Computed values

Ga2AlNP2 (P3m1) by N12-SX -> calculated energy gap between occupied and unoccupied states 0.023 eV